- amorphous Ga-Zn mixed oxide with a molar Ga-to-Zn ratio of 5:1, O atom (bonded to 2 Ga and 1 Zn; 3.89 Å from the defect) at interstitial H (charge -1; as a hydroxyl; nearest metals Ga at 2.4 Å, Ga at 2.6 Å, Ga at 2.6 Å, Ga at 2.8 Å and Zn at 2.8 Å): r2SCAN (remark: not checked against measurements; a learned potential made the glass; it may ionize in a larger cell; metals trap two of the electrons, and in HSE06 such forms are almost never as stable as charge +1; includes a lasting rearrangement of the glass; without the cell's charged background, about 0.2 eV higher per unit of positive charge; with the core hole its sign may differ) O 1s XPS binding energy shift (initial-state approximation) referenced to the mean of all O sites in the defect-free film 0.28 eV, initial-state O 1s core-level binding energy shift relative to the same atom in the defect-free structure 0.08 eV
- amorphous oxide with a metal composition of In:Ga:Zn = 1:3:6, O atom (bonded to 1 Ga and 3 Zn; 2.85 Å from the defect) at an O vacancy (charge 0; the missing O was bonded to 2 Ga and 2 Zn; nearest metals Ga at 1.4 Å, Ga at 1.6 Å, Zn at 2.1 Å, Zn at 2.5 Å and Zn at 3.3 Å): r2SCAN (remark: not checked against measurements; a learned potential made the glass; with the core hole its sign may differ) O 1s XPS binding energy shift (initial-state approximation) referenced to the mean of all O sites in the defect-free film 0.14 eV, initial-state O 1s core-level binding energy shift relative to the same atom in the defect-free structure -0.03 eV
- amorphous In-Zn mixed oxide with a molar In-to-Zn ratio of 1:3, O atom (bonded to 2 In and 2 Zn; 3.03 Å from the defect) at an O vacancy holding one H (charge +1; as H on metal; the missing O was bonded to 1 In and 3 Zn; nearest metals Zn at 2.0 Å, Zn at 2.0 Å, In at 2.4 Å, Zn at 2.4 Å and Zn at 3.2 Å): r2SCAN (remark: not checked against measurements; a learned potential made the glass; without the cell's charged background, about 0.2 eV higher per unit of positive charge; with the core hole its sign may differ) O 1s XPS binding energy shift (initial-state approximation) referenced to the mean of all O sites in the defect-free film 0.25 eV, initial-state O 1s core-level binding energy shift relative to the same atom in the defect-free structure 0.17 eV
- amorphous In-Zn oxide (In:Zn = 5:1), O atom (bonded to 4 In; to 3 In without the defect; 2.33 Å from the defect) at an O vacancy holding one H (charge -1; as H on metal; the missing O was bonded to 3 In; nearest metals In at 1.9 Å, In at 2.0 Å, In at 2.4 Å, In at 2.7 Å and Zn at 4.0 Å): r2SCAN (remark: not checked against measurements; a learned potential made the glass; the structure isn't a minimum in HSE06; it may ionize in a larger cell; metals trap two of the electrons, and in HSE06 such forms are almost never as stable as charge +1; without the cell's charged background, about 0.2 eV higher per unit of positive charge; with the core hole its sign may differ) O 1s XPS binding energy shift (initial-state approximation) referenced to the mean of all O sites in the defect-free film -0.18 eV, initial-state O 1s core-level binding energy shift relative to the same atom in the defect-free structure 0.09 eV
- amorphous oxide with a metal composition of In:Ga:Zn = 3:1:2, O atom (bonded to 2 In and 1 Zn; 2.92 Å from the defect) at an O vacancy (charge +2; the missing O was bonded to 1 In, 1 Ga and 2 Zn; nearest metals Zn at 2.6 Å, Zn at 2.9 Å, Ga at 3.1 Å, In at 3.1 Å and In at 3.4 Å): r2SCAN (remark: not checked against measurements; a learned potential made the glass; includes a lasting rearrangement of the glass; without the cell's charged background, about 0.2 eV higher per unit of positive charge; with the core hole its sign may differ) O 1s XPS binding energy shift (initial-state approximation) referenced to the mean of all O sites in the defect-free film 0.02 eV, initial-state O 1s core-level binding energy shift relative to the same atom in the defect-free structure -0.02 eV
- amorphous InGaZnO4 (cooled at 270 K/ps), O atom (bonded to 1 In, 1 Ga and 1 Zn; 3.47 Å from the defect) at interstitial H (charge +1; as a hydroxyl; nearest metals Ga at 2.3 Å, Zn at 2.5 Å, Zn at 2.6 Å, Ga at 2.6 Å and Zn at 2.8 Å): r2SCAN (remark: not checked against measurements; a learned potential made the glass; includes a lasting rearrangement of the glass; without the cell's charged background, about 0.2 eV higher per unit of positive charge; with the core hole its sign may differ) O 1s XPS binding energy shift (initial-state approximation) referenced to the mean of all O sites in the defect-free film -0.78 eV, initial-state O 1s core-level binding energy shift relative to the same atom in the defect-free structure -0.04 eV
- amorphous oxide with a metal composition of In:Ga:Zn = 1:3:2, O atom (bonded to 3 Ga; 3.73 Å from the defect) at interstitial H (charge +1; as a hydroxyl; nearest metals Ga at 2.5 Å, In at 2.6 Å, Zn at 2.7 Å, Ga at 2.9 Å and Ga at 3.3 Å): r2SCAN (remark: not checked against measurements; a learned potential made the glass; without the cell's charged background, about 0.2 eV higher per unit of positive charge; with the core hole its sign may differ) O 1s XPS binding energy shift (initial-state approximation) referenced to the mean of all O sites in the defect-free film 0.12 eV, initial-state O 1s core-level binding energy shift relative to the same atom in the defect-free structure 0.18 eV
- amorphous In-Ga oxide (In:Ga = 3:1), O atom (bonded to 4 In; 3.57 Å from the defect) at an O vacancy (charge +2; the missing O was bonded to 4 In; nearest metals In at 2.3 Å, In at 2.3 Å, In at 2.5 Å, In at 3.0 Å and In at 3.2 Å): r2SCAN (remark: not checked against measurements; a learned potential made the glass; includes a lasting rearrangement of the glass; without the cell's charged background, about 0.2 eV higher per unit of positive charge; with the core hole its sign may differ) O 1s XPS binding energy shift (initial-state approximation) referenced to the mean of all O sites in the defect-free film 0.32 eV, initial-state O 1s core-level binding energy shift relative to the same atom in the defect-free structure 0.18 eV
- amorphous oxide with a metal composition of In:Ga:Zn = 1:1:4, O atom (bonded to 3 In and 1 Zn; 3.19 Å from the defect) at an O vacancy holding one H (charge +1; as H on metal; the missing O was bonded to 1 In and 2 Zn; nearest metals Zn at 1.8 Å, In at 2.0 Å, Zn at 3.0 Å, Zn at 3.1 Å and Ga at 3.1 Å): r2SCAN (remark: not checked against measurements; a learned potential made the glass; without the cell's charged background, about 0.2 eV higher per unit of positive charge; with the core hole its sign may differ) O 1s XPS binding energy shift (initial-state approximation) referenced to the mean of all O sites in the defect-free film 0.33 eV, initial-state O 1s core-level binding energy shift relative to the same atom in the defect-free structure 0.26 eV
- amorphous oxide with a metal composition of In:Ga:Zn = 4:1:1, O atom (neighbours Ga at 1.87 Å (which has 5 O), In at 2.10 Å (6 O), In at 2.10 Å (5 O); 2.39 Å from the defect) at an O vacancy (charge +2; the missing O was bonded to 3 In and 1 Zn; nearest metals In at 2.4 Å, In at 2.4 Å, In at 2.5 Å, Zn at 2.5 Å and Zn at 3.2 Å): r2SCAN (remark: not checked against measurements; a learned potential made the glass; without the cell's charged background, about 0.2 eV higher per unit of positive charge; with the core hole its sign may differ) O 1s XPS binding energy shift (initial-state approximation) referenced to the mean of all O sites in the defect-free film 0.51 eV, initial-state O 1s core-level binding energy shift relative to the same atom in the defect-free structure 0.53 eV
- amorphous In-Zn oxide (In:Zn = 1:5), O atom (bonded to 4 Zn; 2.22 Å from the defect) at an O vacancy holding one H (charge +1; as H on metal; the missing O was bonded to 4 Zn; nearest metals Zn at 1.9 Å, Zn at 2.0 Å, Zn at 2.0 Å, Zn at 2.8 Å and Zn at 3.1 Å): r2SCAN (remark: not checked against measurements; a learned potential made the glass; without the cell's charged background, about 0.2 eV higher per unit of positive charge; with the core hole its sign may differ) O 1s XPS binding energy shift (initial-state approximation) referenced to the mean of all O sites in the defect-free film 0.19 eV, initial-state O 1s core-level binding energy shift relative to the same atom in the defect-free structure 0.29 eV
- amorphous In-Ga-Zn oxide (In:Ga:Zn = 1:1:2), O atom (bonded to 1 In, 1 Ga and 1 Zn; 2.99 Å from the defect) at interstitial H (charge +1; as a hydroxyl; nearest metals Zn at 2.5 Å, Zn at 2.6 Å, Zn at 2.6 Å, Zn at 2.9 Å and Zn at 3.0 Å): r2SCAN (remark: not checked against measurements; a learned potential made the glass; includes a lasting rearrangement of the glass; without the cell's charged background, about 0.2 eV higher per unit of positive charge; with the core hole its sign may differ) O 1s XPS binding energy shift (initial-state approximation) referenced to the mean of all O sites in the defect-free film 0.06 eV, initial-state O 1s core-level binding energy shift relative to the same atom in the defect-free structure 0.02 eV
- amorphous In-Ga mixed oxide with a molar In-to-Ga ratio of 1:1, O atom (bonded to 3 In and 1 Ga; to 2 In and 1 Ga without the defect; 3.09 Å from the defect) at an O vacancy holding two H (charge +2; as one H on metal and a hydroxyl; the missing O was bonded to 1 In and 2 Ga; nearest metals In at 2.0 Å, Ga at 2.2 Å, Ga at 2.2 Å, Ga at 3.2 Å and In at 3.3 Å): r2SCAN (remark: not checked against measurements; a learned potential made the glass; the structure isn't a minimum in HSE06; without the cell's charged background, about 0.2 eV higher per unit of positive charge; with the core hole its sign may differ) O 1s XPS binding energy shift (initial-state approximation) referenced to the mean of all O sites in the defect-free film 0.43 eV, initial-state O 1s core-level binding energy shift relative to the same atom in the defect-free structure 0.55 eV
- amorphous oxide with a metal composition of In:Ga:Zn = 3:1:1, O atom (bonded to 4 In; 3.21 Å from the defect) at an O vacancy (charge +2; the missing O was bonded to 2 In, 1 Ga and 1 Zn; nearest metals Zn at 2.1 Å, In at 2.4 Å, Ga at 2.5 Å, In at 2.7 Å and Zn at 3.3 Å): r2SCAN (remark: not checked against measurements; a learned potential made the glass; includes a lasting rearrangement of the glass; without the cell's charged background, about 0.2 eV higher per unit of positive charge; with the core hole its sign may differ) O 1s XPS binding energy shift (initial-state approximation) referenced to the mean of all O sites in the defect-free film 0.35 eV, initial-state O 1s core-level binding energy shift relative to the same atom in the defect-free structure 0.17 eV
- amorphous oxide with a metal composition of In:Ga:Zn = 1:4:1, O atom (neighbours Ga at 1.84 Å (which has 5 O), Ga at 2.09 Å (6 O), In at 2.20 Å (5 O), Ga at 2.25 Å (4 O); 2.43 Å from the defect) at an O vacancy (charge 0; the missing O was bonded to 3 Ga; nearest metals Ga at 1.5 Å, Ga at 1.7 Å, Ga at 2.3 Å, Ga at 3.1 Å and Zn at 3.1 Å): r2SCAN (remark: not checked against measurements; a learned potential made the glass; with the core hole its sign may differ) O 1s XPS binding energy shift (initial-state approximation) referenced to the mean of all O sites in the defect-free film 0.07 eV, initial-state O 1s core-level binding energy shift relative to the same atom in the defect-free structure 0.55 eV
- amorphous oxide with a metal composition of In:Ga:Zn = 2:1:1, O atom (bonded to 1 Ga and 2 Zn; 3.38 Å from the defect) at an O vacancy (charge +2; the missing O was bonded to 1 In and 2 Ga; nearest metals In at 2.0 Å, Ga at 2.6 Å, Ga at 2.7 Å, Zn at 3.1 Å and Zn at 3.3 Å): r2SCAN (remark: not checked against measurements; a learned potential made the glass; without the cell's charged background, about 0.2 eV higher per unit of positive charge; with the core hole its sign may differ) O 1s XPS binding energy shift (initial-state approximation) referenced to the mean of all O sites in the defect-free film -0.47 eV, initial-state O 1s core-level binding energy shift relative to the same atom in the defect-free structure 0.06 eV
- amorphous In-Ga mixed oxide with a molar In-to-Ga ratio of 1:2, O atom (bonded to 2 In and 1 Ga; 3.74 Å from the defect) at an O vacancy holding one H (charge -1; as H on metal; the missing O was bonded to 2 In and 1 Ga; nearest metals Ga at 1.5 Å, In at 2.0 Å, In at 2.4 Å, Ga at 3.0 Å and Ga at 3.4 Å): r2SCAN (remark: not checked against measurements; a learned potential made the glass; metals trap two of the electrons, and in HSE06 such forms are almost never as stable as charge +1; without the cell's charged background, about 0.2 eV higher per unit of positive charge; with the core hole its sign may differ) O 1s XPS binding energy shift (initial-state approximation) referenced to the mean of all O sites in the defect-free film -0.65 eV, initial-state O 1s core-level binding energy shift relative to the same atom in the defect-free structure -0.47 eV
- amorphous In-Ga-Zn oxide (In:Ga:Zn = 3:2:1), O atom (bonded to 1 In, 1 Ga and 1 Zn; 3.60 Å from the defect) at an O vacancy holding one H (charge +1; as H on metal; the missing O was bonded to 2 In and 1 Zn; nearest metals In at 1.9 Å, Zn at 2.3 Å, In at 2.6 Å, Ga at 2.9 Å and Ga at 3.3 Å): r2SCAN (remark: not checked against measurements; a learned potential made the glass; includes a lasting rearrangement of the glass; without the cell's charged background, about 0.2 eV higher per unit of positive charge; with the core hole its sign may differ) O 1s XPS binding energy shift (initial-state approximation) referenced to the mean of all O sites in the defect-free film -0.35 eV, initial-state O 1s core-level binding energy shift relative to the same atom in the defect-free structure 0.05 eV
- amorphous In-Zn mixed oxide with a molar In-to-Zn ratio of 1:1, O atom (bonded to 2 In and 2 Zn; 3.56 Å from the defect) at an O vacancy (charge +2; the missing O was bonded to 1 In and 3 Zn; nearest metals Zn at 1.9 Å, In at 2.1 Å, Zn at 2.2 Å, Zn at 3.1 Å and Zn at 3.2 Å): r2SCAN (remark: not checked against measurements; a learned potential made the glass; without the cell's charged background, about 0.2 eV higher per unit of positive charge; with the core hole its sign may differ) O 1s XPS binding energy shift (initial-state approximation) referenced to the mean of all O sites in the defect-free film -0.44 eV, initial-state O 1s core-level binding energy shift relative to the same atom in the defect-free structure -0.17 eV
- amorphous oxide with a metal composition of In:Ga:Zn = 5:1:3, O atom (bonded to 1 In, 1 Ga and 2 Zn; 3.75 Å from the defect) at interstitial H (charge -1; as a hydroxyl; nearest metals Ga at 2.4 Å, Ga at 2.6 Å, Zn at 2.6 Å, In at 2.7 Å and In at 2.8 Å): r2SCAN (remark: not checked against measurements; a learned potential made the glass; it may ionize in a larger cell; metals trap two of the electrons, and in HSE06 such forms are almost never as stable as charge +1; includes a lasting rearrangement of the glass; without the cell's charged background, about 0.2 eV higher per unit of positive charge; with the core hole its sign may differ) O 1s XPS binding energy shift (initial-state approximation) referenced to the mean of all O sites in the defect-free film -0.26 eV, initial-state O 1s core-level binding energy shift relative to the same atom in the defect-free structure -0.04 eV
- amorphous oxide with a metal composition of In:Ga:Zn = 1:2:1, O atom (bonded to 1 Ga and 2 Zn; 3.89 Å from the defect) at interstitial H (charge -1; as a hydroxyl; nearest metals Ga at 2.3 Å, Zn at 2.3 Å, In at 2.6 Å, Ga at 2.8 Å and Ga at 3.0 Å): r2SCAN (remark: not checked against measurements; a learned potential made the glass; it may ionize in a larger cell; metals trap two of the electrons, and in HSE06 such forms are almost never as stable as charge +1; without the cell's charged background, about 0.2 eV higher per unit of positive charge; with the core hole its sign may differ) O 1s XPS binding energy shift (initial-state approximation) referenced to the mean of all O sites in the defect-free film 0.18 eV, initial-state O 1s core-level binding energy shift relative to the same atom in the defect-free structure 0.23 eV
- amorphous oxide with a metal composition of In:Ga:Zn = 2:3:1, O atom (bonded to 2 In and 1 Ga; 3.97 Å from the defect) at interstitial H (charge -1; as a hydroxyl; nearest metals Zn at 2.5 Å, Ga at 2.6 Å, In at 2.8 Å, In at 2.9 Å and In at 3.0 Å): r2SCAN (remark: not checked against measurements; a learned potential made the glass; metals trap two of the electrons, and in HSE06 such forms are almost never as stable as charge +1; includes a lasting rearrangement of the glass; without the cell's charged background, about 0.2 eV higher per unit of positive charge; with the core hole its sign may differ) O 1s XPS binding energy shift (initial-state approximation) referenced to the mean of all O sites in the defect-free film -0.05 eV, initial-state O 1s core-level binding energy shift relative to the same atom in the defect-free structure 0.09 eV
- amorphous oxide with a metal composition of In:Ga:Zn = 4:2:3, O atom (bonded to 1 In, 2 Ga and 1 Zn; 3.07 Å from the defect) at an O vacancy holding one H (charge +1; as H on metal; the missing O was bonded to 2 In and 2 Ga; nearest metals Ga at 1.8 Å, Ga at 2.1 Å, In at 2.5 Å, In at 2.5 Å and Zn at 3.2 Å): r2SCAN (remark: not checked against measurements; a learned potential made the glass; without the cell's charged background, about 0.2 eV higher per unit of positive charge; with the core hole its sign may differ) O 1s XPS binding energy shift (initial-state approximation) referenced to the mean of all O sites in the defect-free film 0.43 eV, initial-state O 1s core-level binding energy shift relative to the same atom in the defect-free structure 0.00 eV
- amorphous Al2O3 on amorphous In3GaZn2O8, model's only O atom bonded to two Al and two Zn in the amorphous Al2O3 in a stack: PBEsol on HSE06 geometries (remark: atoms' shifts narrowly missed their lab check; one small model of the interface; includes this model's interface dipole) O 1s binding energy shift in the initial-state approximation, relative to the average binding energy in the interior of the amorphous In₃GaZn₂O₈ 0.23 eV